First-principles data

Q: What does rigid-ion Morse (force field) give for TiZrCa2O6 (space group R3m, no. 160) (remark: doubtful; without LO-TO splitting)?
A: The highest zone-center phonon frequency is 994 cm-1.

Task: estimate the PBE+U result for YCo3B4O12 (space group R32).
Answer: net magnetic moment 0.00 μB/atom

Q: What does DFT-PBE give for O3-NaCoO2 (space group R-3m)?
A: The computed smallest direct gap is 1.145 eV.

Q: What does DFT-PBE give for Zn2Mg6BN (space group P4/mmm, no. 123)?
A: The density of states within about 0.2 eV of the Fermi level is 0.420 states/eV per atom.

Task: estimate the LAK result for AgCuPdBi (space group F-43m).
Answer: density of states within about 0.2 eV of the Fermi level 0.294 states/eV per atom and mean Fermi velocity 7.883 10⁵ m/s

Q: What does GFN1-xTB (tight binding) give for AlGa2As3 (space group Imm2, no. 44) ((001) biaxial strain, ε = -1%)?
A: The volume is 23.0 Å³/atom.

Task: estimate the DFT-PBE result for Ga13Co4P4 (space group F-43m, no. 216).
Answer: volume 16.1 Å³/atom

Q: What does DFT-PBEsol give for ZnSnSeTe (space group R3m, no. 160)?
A: The formation energy is -0.29 eV/atom.

Task: estimate the MACE-MPA-0 (machine-learned potential) result for Ge7C (space group Cm, no. 8).
Answer: bulk modulus 71 GPa

Q: What does MACE-MPA-0 (machine-learned potential) give for Ge2AlTaO6 (space group P4/mmm)?
A: The lowest optical phonon at the zone centre (negative if imaginary) is -254.3 cm⁻¹.

Task: estimate the PET-MAD-S 1.6 (machine-learned potential) result for KSbSe2 (space group P2/c, no. 13) ((100) biaxial strain, ε = -3%).
Answer: energy relative to the unstrained cell 4.974 meV/atom and mean in-plane stress, positive in tension -0.830 GPa

Task: estimate the PET-OMat-S (machine-learned potential) result for Fe4Co3Ni (space group Im-3m) (-1% uniaxial strain along [111]).
Answer: energy relative to the unstrained cell 1.047 meV/atom and uniaxial stress, positive in tension -2.980 GPa

Q: What does DFT-PBEsol give for anti-CdCl2-type cesium oxide (+2% biaxial strain in (0001), no Poisson relaxation)?
A: The lowest optical phonon at the zone centre (negative if imaginary) is 50.93 cm⁻¹, the mean electronic relative permittivity is 4.556 and the long-wavelength refractive index (mean over directions) is 2.135.

Q: What does rev-vdW-DF2 give for ZrHfN2 (space group P4/mmm, no. 123)?
A: The volume is 11.8 Å³/atom.

Task: estimate the rev-vdW-DF2 result for Zr3Ta3C4Ge2 (space group P3m1).
Answer: density of states within about 0.4 eV of the Fermi level 0.558 states/eV per atom

Q: What does HSE06@PBE give for Zn2CdMgO4 (space group Cm, no. 8) ((001) biaxial strain, ε = +2%)?
A: The computed band gap is 2.27 eV.